Simulation summary

Formula & Symmetry & System & Functional & Remark & Formation energy E_f [eV] \\
\hline
PtPd3In4 & No. 146 & Pd(In)^0 (next to 6 In, 6 Pd and 1 Pt), 32-atom cell, from the pure elements & vdW-DF & doubtful: it includes the strain energy of another functional's geometry & 0.5 \\
CaIrSn & P31m & neutral Ir vacancy (next to 3 Ca and 6 Sn), 27-atom cell, from the pure elements & AM05 & doubtful: it includes the strain energy of another functional's geometry & 1.5 \\
Cs2Al2P2S & No. 12 & Va(S)^0, 35-atom cell, from the pure elements & SevenNet-0 (machine-learned potential) & - & 2.7 \\
HfZrGa6 & P4/mmm & neutral Hf-on-Ga antisite (next to 8 Ga and 4 Zr), 32-atom cell, from the pure elements & r2SCAN+SOC & doubtful: it includes the strain energy of another functional's geometry & -0.1 \\